Cd4Zn3S7 (R3m)
functional: Stillinger-Weber (force field)
B0: 77 GPa

BaLaNiO4 (I4mm)
functional: GGA-PBEsol
B0: 146 GPa

ordered Mg0.5Zn0.5O (I41/amd)
functional: GGA-PBEsol
B0: 174 GPa

BaCoNiP2 (I-4m2)
functional: SevenNet-l3i5 (machine-learned potential)
B0: 73 GPa

V10CuAg (C2/m)
functional: HSE
B0: 185 GPa

ordered Ga0.5Al0.5Sb0.75As0.25 (Pmm2)
functional: GGA-PBEsol
B0: 56 GPa

SnSi3CGe3 (Amm2)
functional: PET-OMAD-S (machine-learned potential)
B0: 77 GPa

W5NbAl2 (P-4m2)
functional: PET-OMAD-S (machine-learned potential)
B0: 229 GPa

BaCo2B2 (I4/mmm)
functional: MACE-MPA-0 (machine-learned potential)
B0: 77 GPa

CaZnO2 (P4/mmm)
functional: HSE
B0: 121 GPa

NiPdGaAl (F-43m)
functional: GGA-PBEsol
B0: 171 GPa

Sr3Cr2O6 (I4/mmm)
functional: GGA-PBEsol
B0: 120 GPa